First-principles data

When PtV₄ (Fmmm) (at 12 GPa) is calculated with HSE06, the computed band gap is 0.00 eV.
When ZnMg₂O₃ (I4/mmm) (+1% biaxial strain in the (100) plane, other dimensions held) is calculated with mBJ, the computed band gap is 4.12 eV.
When C18H14O2S2 (P-1) is calculated with HISS, the computed band gap is 1.49 eV.
We ran WC on VTiN₂ (C2/m) (+0.75% uniaxial strain along [001]) and found that its computed band gap is 0.00 eV.
When Cr3Si-type SnMo₃ is calculated with v2-sregTM, the computed band gap is 0.00 eV.
When C₆H₄ClNO (P2₁) is calculated with r2SCAN+D3(BJ), the computed band gap is 0.87 eV.
We ran HSE06+D3 on C₂H₇N₃O₂ (P1̄) (-1.2% biaxial strain in the (010) plane) and found that its computed band gap is 5.14 eV.
When ordered Cd₀.₂₅Hg₀.₇₅Te (R3m) is calculated with PBE0, the computed band gap is 0.57 eV.
We ran PBEsol+DMFT on Co2AlSi2 (P-3m1) (-3% biaxial strain in the (0001) plane, other dimensions held) and found that its computed band gap is 0.00 eV.
We ran PBEsol+D3 on ordered Ba₀.₅Sr₀.₅TlI₃ (R3) (+4.5% uniaxial strain along [0001], other dimensions held) (remark: doubtful: it relaxed to a cell whose proportions differ from the given one's by over 8%) and found that its computed band gap is 3.37 eV.
When TiMo2S4Te2 (P3m1) is calculated with LDA, the computed band gap is 0.00 eV.
When HgBaAsF (P4/nmm) (at 4.5 GPa) is calculated with N12-SX, the computed band gap is 0.00 eV.
When BaLi₂AsP (I4mm) is calculated with SCAN+rVV10, the computed band gap is 0.51 eV.
When beta-quartz SiO₂ is calculated with evGW0@r2SCAN, the computed band gap is 9.20 eV. Experiment gives SiO2 (amorphous, fused silica) a band gap of 9.0 eV (298 K).
When ordered Sc₀.₆Ga₀.₄N (I4̄m2) (-1.2% biaxial strain in the (001) plane) is calculated with HSE06, the computed band gap is 3.11 eV.
We ran HSE06+D3(BJ) on SbS2 (C2/m) (started as C2/m) and found that its computed band gap is 1.71 eV.